| Compound | Symmetry | Case | Method | Atomic volume [Å^3/atom] |
|---|---|---|---|---|
| RuCu5 | P4/mmm | - | PBEsol | 11.7 |
| Ba3Sr2CaPd3Ag3 | C2 | +1% biaxial strain in the (100) plane | HSE06 | 31.8 |
| AuPd₂Sn₂ | Pmma, orthorhombic | - | PBEsol | 18.6 |
| ordered BaIn₂.₅Al₁.₅ | P-4m2, tetragonal | at 1 GPa | PBEsol | 26.0 |